Computed values

hexagonal close-packed Pb; RPBE + Boltzmann transport (remark: the phonons aren't converged; the lattice has imaginary phonons at 295 K in one or more functionals; the mean free path is too short for Boltzmann transport to be reliable); electron mean free path at 295 K, as ρλ over the phonon-limited resistivity (along a) 3.74 nm; electron mean free path at 295 K, as ρλ over the phonon-limited resistivity (along c) 3.82 nm; current-weighted electron mean free path at 295 K (along a) 4.17 nm; current-weighted electron mean free path at 295 K (along c) 4.67 nm